| Compound | Symmetry | Theory | Result |
|---|---|---|---|
| Cu2SiTe3 | Cc | r²SCAN | electronic permittivity 14.43 |
| InSiO3 | P-31m, trigonal | r²SCAN | lattice thermal conductivity along a at 300 K by the Boltzmann equation in r2SCAN 28.91 W/(m K); lattice thermal conductivity along b at 300 K by the Boltzmann equation in r2SCAN 28.91 W/(m K); lattice thermal conductivity along c at 300 K by the Boltzmann equation in r2SCAN 19.07 W/(m K); free path beyond which half of the heat is carried at 300 K by the Boltzmann equation in r2SCAN 302.1 nm; mean lattice thermal conductivity with one isotope of each element at 300 K by the Boltzmann equation in r2SCAN 25.68 W/(m K); share of the heat-carrying phonons' scattering that is by four-phonon collisions at 300 K by the Boltzmann equation in r2SCAN 3.0 % |